First-principles data

- the gas-phase dissociative ionization e⁻ + SiFClBrI → SiFClBr⁺ + I + 2 e⁻: PBE0-D3(BJ)//ωB97X-D3(BJ) (remark: not checked against measurements) thermochemical threshold energy at 0 K 11.24 eV
- gas-phase dissociative ionization e⁻ + GeH2(OMe)2 → GeH2(OMe) + OCH3⁺ (rearranged) + 2 e⁻: CCSD(T)//ωB97X-D3(BJ) (remark: not checked against measurements) thermochemical threshold energy at 0 K 11.16 eV
- electron-attachment-induced fragmentation of vapor-phase SiHClBrI into SiHClI⁻ and neutral Br: ωB97M-V//ωB97X-D3(BJ) (remark: not checked against measurements) thermochemical threshold energy at 0 K 1.16 eV
- EI fragmentation SiCl3(NH2) + e⁻ → [NH2]⁺ + SiCl3 + 2e⁻ (gas phase): r2SCAN-D4//ωB97X-D3(BJ) (remark: not checked against measurements) thermochemical threshold energy at 0 K 15.44 eV